Computed values

near-interfacial V_O center in the Al2O3 (amorphous)/β-Ga2O3(-201) stack, 0.7 Å into the amorphous Al2O3 from interface 2 by HISS (remark: one site in one model; shallow levels aren't counted; a lower structure may be missing) -> ground-state charge q at the p-type limit (EF = VBM) of β-Ga2O3 2 e, lowest-formation-energy charge state, EF at CBM of β-Ga2O3 0.00 e